DFT results

Calculations on the Si–N scission reaction between F⁻ and a water-solvated silicon nitride cluster (Si(OH)3-NHSi(NH2)3) (3 added explicit waters, c(etchant) = 1 mol/L, along the associative path) with ωB97M-V/C-PCM//B3LYP-D4 (remark: this method missed its lab check; the change with temperature is unreliable; ωB97M-V's Si-N barriers are far below those from measured etch rates) yield a log10(k_Eyring/s⁻¹) per bond at 80 °C with 1 mol/L etchant of 0.8.
Calculations on F_O-doped MgZnO2 (Pmc2_1, 1.56% of O sites, 6.6×10^20 cm^-3) (ordered alloy, periodic array of neutral dopants, site beside 2 Mg and 2 Zn, at the undoped r2SCAN lattice, site symmetry m, no spin-orbit coupling) with r²SCAN (remark: the same calculation in HSE06 missed its lab check; another form is close in energy, and other methods may prefer it) yield a calculated dopant-induced band-gap change ΔEg between host-derived band edges of -0.059 eV.
With ωB97X-D3(BJ), we obtain for the Pt(CH2CHCH2)2 + Ga(CH3)3 → Pt(CH2CHCH2)(CH3) + Ga(CH2CHCH2)(CH3)2 ligand-exchange transition state in the gas phase (singlet reaction channel) an interatomic distance R(Pt-C) of the cleaving bond of 2.13 Å, a Pt–C Mayer BO (bond being broken) of 1.29, an interatomic distance R(Ga-C) of the cleaving bond of 2.35 Å, a Ga–C Mayer BO (bond being broken) of 0.45, an incipient Pt–C bond distance of 2.23 Å and a Mayer bond order of the developing platinum–carbon bond of 0.59.
Calculations on the dissociation equilibrium [Bi(NO3)(H2O)7]²⁺ ⇄ H⁺ + [Bi(NO3)(OH)(H2O)5]⁺ + H2O in aqueous medium (ligand, in any protonation state: nitrate) with PBE0-D3(BJ)/SMD//B3LYP-D4 with no outer waters and a literature proton hydration energy (remark: the same calculation in ωB97M-V/SMD missed its lab check; the method's mean absolute error on like measurements is 4.1 log units) yield a dissociation constant (pKa, 25 °C) of 0.7.
Calculations on the oxygen–hydrogen complex (O_N–H_i) in hexagonal boron nitride (at the measured lattice, charge 0, atom: N with 3 B at 1.42 to 1.49 Å, 2.3 Å from the defect) with PBEsol ΔSCF on r²SCAN geometries (remark: such values missed their lab check) yield a N 1s binding energy shift with respect to the pristine bulk of -0.52 eV.
Calculations on the band of the scissor of NH2 bonded to two Hf (2 modes per cell) at the reacting site before the step N-H* + MoO2Cl2 → N-MoO2Cl* + HCl on amine-functionalized monoclinic HfO2(001) (3.8 bridging NH2 per nm², 3.8 bridging OH per nm²) (cell area 1.1 nm²) with GGA-PBEsol (remark: not checked against measurements; rough, from few k-points) yield an IIR per cell (in-plane, x + y) of 3.2 km/mol.
Calculations on one impact of a neutral 50 eV Xe atom on bare Si(100) p(2x2) slab with tilted dimers (incidence ⊥ surface, top-layer Si 1.79 Å off the incident axis, another Si 0.84 Å off it at depth 1.4 Å, slab T = 0 K, depth from the top host atom (+ below, − above)) with r²SCAN molecular dynamics (remark: one trajectory, not a mean) yield a projectile kinetic energy Ek at time 48.9 fs of 31.74 eV, a projectile kinetic energy Ek at time 175 fs of 3.12 eV, a projectile kinetic energy Ek at time 457 fs of 1.14 eV, a projectile kinetic energy Ek at time 751 fs of 0.92 eV and a projectile kinetic energy Ek at time 1045 fs of 1.32 eV.
With HSE06, we obtain for the nitrogen–hydrogen complex (N_O–H_i) in wurtzite zinc(II) oxide (total magnetic moment 1 μB for q = +1 and 0 μB for q = 0, metastable configuration at q = 0) a ΔQ (+1/0) of 3.69 amu^½ Å and a maximum displacement of any atom between the q = +1 and q = 0 geometries of 0.74 Å.